Simulation summary

CrVO<sub>2</sub>(OH)<sub>2</sub> (C2/m, #12); r2SCAN+rVV10; volume 9 Å^3/atom
Gd2O3 (C2/m); derived from displacements and Berry phases for the dielectric response (r2SCAN); mean infrared-active phonon frequency 63 1/cm